Calculated properties

hydroxylated monoclinic-phase HfO2(001) at 7.6 bridging OH per nm², reaction O-H* + O-AlMe(OiPr)* → (O)2Al(OiPr)* + CH4 (later ligand exchange; following O-H* + AlMe2(OiPr) → O-AlMe(OiPr)* + CH4; the grafted Al is bonded to two O and one OH of the surface), A_cell = 1.06 nm² | rev-vdW-DF2//r2SCAN+rVV10 (remark: not checked against measurements) | reaction energy (to the separated products) 0.09 eV | reaction energy (to the adsorbed products, before desorption) -0.14 eV | desorption energy of the gaseous product 0.23 eV
monoclinic ZrO2 (001) surface without adsorbates, etch step Cl2(g) → Cl (on 1 O and 2 Zr) + Cl (on 1 Zr) (Cl2 breaking its Cl-Cl bond), A_cell = 1.07 nm² | RPBE//r2SCAN+rVV10 (remark: not checked against measurements; the molecule's bond ends only stretched, and its full parting wasn't followed; the surface is metastable, as it has a lower form) | reaction energy (from the separated reactants to the product) 0.01 eV
the reaction SiHCl3* → SiHCl2* + Cl* on Ni/Si-terminated NiSi(111) precovered with 1.9 dmap per nm², 1.54 nm² cell, dmap: 1-dimethylamino-2-propoxide | optB88-vdW//rev-vdW-DF2 (remark: not checked against measurements; the layer has a lower arrangement that the search missed) | reaction energy (each species adsorbed separately) -1.64 eV
β-Si3N4(0001) surface with 6.0 NH2/nm² and 6.0 NH/nm², reaction N-SiHCl2* + NH2 → N-SiCl2* + NH3 (hydrogen abstraction by a radical; following N-H* + SiHCl3 → N-SiHCl2* + HCl; the grafted Si is bonded to one NH of the surface), A_cell = 1.50 nm² | RPBE//r2SCAN+rVV10 (remark: not checked against measurements) | reaction energy (from the separated reactants to the separated products) -1.00 eV | reaction energy (from the separated reactants to the adsorbed products, before desorption) -1.01 eV | desorption energy of the gaseous product 0.01 eV